Calculations on hexagonal close-packed La (+1.6% biaxial strain parallel to (0001)) with DFT-PBEsol yield a relative change in the (0001) interplanar spacing of -1.097 %. Calculations on WMoS3Te [P3m1, no. 156] (+1% biaxial strain parallel to (0001)) with PBE+D3(BJ) yield a relative change in the (0001) interplanar spacing of -0.337 %. Calculations on W3MoS3Se5 [P3m1] (-1.2% biaxial strain in the (0001) plane) with PBE+D3(BJ) yield a relative change in the (0001) interplanar spacing of 0.451 %. With DFT-PBEsol, we obtain for InGaAlP3 [P3m1] (+2% biaxial strain in the (0001) plane) a relative change in the (0001) interplanar spacing of -1.034 %. Calculations on Ti3Ta5C4 [P3m1, no. 156] (-1% biaxial strain parallel to (0001)) with DFT (r2SCAN) yield a relative change in the (0001) interplanar spacing of 0.555 %. With DFT-PBEsol, we obtain for ordered Sr0.5Ca0.5F2 [R-3m, no. 166] (-1.5% biaxial strain parallel to (0001)) a relative change in the (0001) interplanar spacing of 1.428 %. With DFT-PBE, we obtain for Cs6OBr4 [R-3c, no. 167] (+1.6% biaxial strain parallel to (0001)) a relative change in the (0001) interplanar spacing of -0.794 %. Calculations on ordered Sn0.25Si0.25Ge0.5 [P3m1, no. 156] (+2% biaxial strain parallel to (0001)) with DFT-PBE yield a relative change in the (0001) interplanar spacing of -0.604 %. With DFT (r2SCAN), we obtain for Hf2WMo3N6 [P3m1, no. 156] (-1.5% biaxial strain parallel to (0001)) a relative change in the (0001) interplanar spacing of 0.856 %. Calculations on KSn4P3O12 [R3c, no. 161] (-2.4% biaxial strain parallel to (0001)) with DFT-PBE yield a relative change in the (0001) interplanar spacing of 1.057 %. With DFT-PBE, we obtain for wurtzite InAs [P63mc] (-1.5% biaxial strain in the (0001) plane) a relative change in the (0001) interplanar spacing of 0.795 %. Calculations on Ga2AlSb3 [P3m1, no. 156] (-1.6% biaxial strain parallel to (0001)) with DFT-PBE yield a relative change in the (0001) interplanar spacing of 0.608 %. With PBE+D3(BJ), we obtain for Mo2V2S7Te [P3m1, no. 156] (-2% biaxial strain parallel to (0001)) a relative change in the (0001) interplanar spacing of 0.784 %. With PBE+D3(BJ), we obtain for Ta2W2Se5Te3 [P3m1, no. 156] (-0.75% biaxial strain parallel to (0001)) a relative change in the (0001) interplanar spacing of 0.501 %. With DFT (r2SCAN), we obtain for CuIn2SnO6 [P-6m2, no. 187] (+1% biaxial strain parallel to (0001)) a relative change in the (0001) interplanar spacing of -1.031 %. With DFT-PBE, we obtain for Ni2CuSn [P3m1, no. 156] (-3% biaxial strain parallel to (0001)) a relative change in the (0001) interplanar spacing of 2.607 %.